formula & symmetry & functional & remark & result \\
\hline
K$_{2}$Li$_{3}$IrO$_{6}$ & C2/m & HSE06 & - & sizes of the largest moments within atomic spheres (Ir) 0.83 μB; sizes of the largest moments within atomic spheres (O) 0.19 μB \\
MnO(SO$_{4}$) & P$\bar{1}$ & HSE06 & - & sizes of the largest moments within atomic spheres (Mn) 3.01 μB; sizes of the largest moments within atomic spheres (O) 0.27 μB \\
IrBr$_{2}$Cl$_{2}$ & P2/m & HSE06 & - & sizes of the largest moments within atomic spheres (Ir) 0.43 μB; sizes of the largest moments within atomic spheres (Br) 0.16 μB \\
RbAg2CeCl8 & P-1 & HSE06 & - & sizes of the largest moments within atomic spheres (Ag) 0.16 μB \\
Ag2MnAuBr6 & R3 & HSE06 & - & sizes of the largest moments within atomic spheres (Mn) 4.49 μB; sizes of the largest moments within atomic spheres (Ag) 0.16 μB; sizes of the largest moments within atomic spheres (Au) 0.10 μB \\
Nb$_{3}$SiTe$_{6}$ & Pnma & HSE06 & - & sizes of the largest moments within atomic spheres (Nb) 0.39 μB \\
Cs$_{3}$RbCo$_{2}$Br$_{8}$ & P$\bar{3}$m1 & HSE06 & - & sizes of the largest moments within atomic spheres (Co) 2.60 μB \\
Ba3Ce2PaP6 & C2/m & HSE06 & - & sizes of the largest moments within atomic spheres (Ce) 0.81 μB \\
TlMnBr2F & P4/mmm & HSE06 & - & sizes of the largest moments within atomic spheres (Mn) 4.08 μB \\
Pm$_{2}$MnCl$_{8}$ & C2/m & HSE06 & 4f moments left out & sizes of the largest moments within atomic spheres (Mn) 4.52 μB \\
K$_{3}$TlCo$_{2}$F$_{9}$ & P$\bar{3}$m1 & HSE06 & - & sizes of the largest moments within atomic spheres (Co) 2.59 μB; sizes of the largest moments within atomic spheres (Tl) 0.22 μB \\
C$_{20}$H$_{12}$CuN$_{2}$O$_{4}$ & C2/c & HSE06 & - & sizes of the largest moments within atomic spheres (Cu) 0.72 μB \\
Fr$_{2}$PaF$_{6}$ & P$\bar{3}$m1 & HSE06 & - & sizes of the largest moments within atomic spheres (Pa) 0.78 μB \\
Ag$_{2}$PdF$_{8}$ & C2/m & HSE06 & - & sizes of the largest moments within atomic spheres (Ag) 0.59 μB; sizes of the largest moments within atomic spheres (F) 0.14 μB \\
CePrSbO2 & I4mm & HSE06 & 4f moments left out & sizes of the largest moments within atomic spheres (Ce) 0.83 μB \\
CoGaBrCl$_{4}$ & P$\bar{1}$ & HSE06 & - & sizes of the largest moments within atomic spheres (Co) 2.61 μB \\